Compound, Symmetry, System, Theory, Remark, Lowest principal value of the elastic dipole (positive if it expands the crystal) (charge 0) [eV], Middle principal value of the elastic dipole (positive if it expands the crystal) (charge 0) [eV], Highest principal value of the elastic dipole (positive if it expands the crystal) (charge 0) [eV]
rutile SnO₂, No. 136, "Sn-site In next to Sn-site Sb (In_Sn–Sb_Sn), energetically preferred configuration in each charge state", HSEsol, not checked against measurements, 1.3, 1.5, 2.1